DFT results

Compound; System; Functional; Remark; Result
SiCl4 adsorbed on GaN(0001), with H on three in four of the top Ga atoms; coverage 0.95 per nm², intact; r²SCAN+rVV10; "not checked against measurements; the slab has an unscreened polarization field; at best metastable, as a reacted form is lower in r2SCAN+rVV10; a bond of the surface opens"; E_ads (negative for stable adsorption) -0.77 eV
Al-terminated CsCl-type NiAl(100) under a thin melt-quenched TaN layer; layer of 44 atoms per nm², mean of 2 samples, 131 Å² surface cell; r²SCAN + Boltzmann transport; "this method missed its lab check on pure metals; a learned potential made the layer"; "complement of the specularity parameter, 1 - p (0 for specular scattering) 0.769; dρ/d(1/t) per surface in the thick-film limit 8.74 μΩ cm nm"
AlN(0001) with 0.75 ML NH₂ + 0.25 ML NH₃ on the surface Al atoms; "reaction N-H* + Ru(chd)(CO)3 → N-Ru(CO)3(chd·H)* (with further changes of bonds; Ru(chd)(CO)3 = tricarbonyl(1,3-cyclohexadiene)ruthenium), 1.00 nm² cell"; optB88-vdW//r²SCAN+rVV10; "not checked against measurements; includes a surface proton's move; other bonds change too; the polar slab has an unscreened field"; ΔEr for forming the adsorbed products from the non-interacting reactants 1.28 eV
isolated slab with 3 metal-atom layers built from bulk ferroelectric Pca21 Hf₀.₅Zr₀.₅O₂ in the (111) orientation; polar axis c, Hf and Zr in alternate planes, 1×2 cell, with 1 × (O²⁻ added on the positive face and O²⁻ taken off on the negative face) per 91 Å² cell; r²SCAN+rVV10; "not checked against measurements; the k-mesh can miss a band edge"; "ionisation potential at the positive polar surface 7.06 eV; IE of the P⁻ face 6.90 eV; EA of the positively polarized surface 2.81 eV; χ (P⁻ surface) 2.65 eV; calculated bandgap energy (counting any surface states) 4.25 eV"